{"compound": "Nb at the Σ11 (332)[1-10] symmetric tilt grain boundary in bcc Mo", "system": "one solute atom per 0.93 nm²", "method": "DFT-r2SCAN", "remark": "not checked against measurements", "free-surface segregation energy from a substitutional site in bulk Mo (negative if bound) (solute left where the cleavage finds it) [eV]": -0.08}